amorphous InGaZnO4, O atom (bonded to 4 Zn; 2.61 Å from the defect) at an O vacancy holding one H (charge -1; as H on metal; the missing O was bonded to 1 In, 1 Ga and 2 Zn; nearest metals Ga at 1.7 Å, Zn at 2.0 Å, Zn at 2.4 Å, In at 3.1 Å and Ga at 3.2 Å)
functional: HSE06 on r²SCAN geometries
remark: such values missed their lab check; a learned potential made the glass; it may ionize in a larger cell; metals trap two of the electrons, and in HSE06 such forms are almost never as stable as charge +1
¹⁷O QCC (C_Q): 2.58 MHz